{"formula": "Sr2AlSbO6", "sg": "I4/mmm", "xc": "an optimally tuned hybrid (PBE-based, with a spin-orbit correction)", "calculated Eg^dir − Eg (optimally tuned hybrid) [eV]": 0.22}
{"formula": "Au3Rb3P2", "sg": "R-3m", "xc": "an optimally tuned hybrid (PBE-based, with a spin-orbit correction)", "calculated Eg^dir − Eg (optimally tuned hybrid) [eV]": 0.11}